| compound | space group | case | functional | result |
|---|---|---|---|---|
| MoV3O8 | Cm | at 6 GPa | GGA-PBE | electronic density of states near the Fermi level (within about 0.4 eV) 0.423 states/eV per atom |
| MoNb2O6 | P4_2/mnm, no. 136 | uniaxially strained by -2.25% along [001], zero transverse strain | r²SCAN | electronic density of states near the Fermi level (within about 0.4 eV) 0.350 states/eV per atom; energy difference ΔE with respect to the unstrained lattice 7.856 meV atom⁻¹; uniaxial stress (+ tensile, − compressive) -9.586 GPa |